Simulation summary

* the reaction Rh(Me-amd)(CO)2* → Rh(Me-amd)(CO)* + CO* on Rh(111) precovered with 11.4 Al per nm², 1.57 nm² cell, Me-amd: N,N'-dimethylacetamidinate: harmonic transition-state theory on optB88-vdW//rev-vdW-DF2 (remark: the same calculation in rev-vdW-DF2 missed its lab check on clean surfaces' barriers; the surface itself rearranges; the layer rearranges into a higher form than its reference, and a lower one may exist; an adsorbed state may be short-lived; it may split as it lands; the layer has a lower arrangement that the search missed; the barrier may be far too high, as the path may not begin at the reactant's lowest pose; the search may have missed a lower arrangement of the layer; only an estimate, as no saddle converged; may be too fast, as any rise to the separated fragments isn't counted) log10 of the forward rate constant in s⁻¹ (200 °C) 7.0, log10 of the forward rate constant in s⁻¹ (300 °C) 7.9, log10 of the forward rate constant in s⁻¹ (400 °C) 8.6